Calculations on the band of the Si-H stretch of SiH bonded to three Si (2 modes per cell) at the reacting site before the step SiH2Cl2(g) → SiH2Cl* + Cl* (at two bonded surface atoms (bare Si and bare Si)) on otherwise H-covered Si(110) (1.3 nm² cell) with GGA-PBEsol (remark: not checked against measurements; rough, from few k-points) yield a per-cell infrared absorption intensity summed over x and y in the surface plane of 150 km/mol.